Within LAK on r2SCAN geometries, an In atom (bonded to 6 O; 3.28 Å from the defect) at interstitial H (charge +1; as a hydroxyl; nearest metals Ga at 2.4 Å, In at 2.6 Å, In at 2.8 Å, Zn at 2.9 Å and Ga at 3.1 Å) in amorphous InGaZnO4 (cooled at 270 K/ps) (remark: such values missed their lab check, which had only other elements; a learned potential made the glass) is found to have a ¹¹⁵In NQCC (C_Q) of 158 MHz.